Compound & Space group & System & Method & Remark & Result \\
\hline
cesium gold phosphide (CsAu2P) & Cmcm & - & GAM & doubtful: it includes the strain energy of another functional's geometry & ΔH_f -0.41 eV atom⁻¹ \\
ZrNbMn4 intermetallic & F-43m & neutral Mn-on-Zr antisite (Mn_{Zr}), supercell of 24 atoms & HSE06 hybrid DFT & - & average DOS within approximately ±0.4 eV of the Fermi level 0.369 states/eV per atom; spin polarisation of the electronic states near the Fermi level 12.77 %; total spin moment m_s of the cell 46.03 μ_B; largest atomic spin magnetic moment 3.797 μ_B \\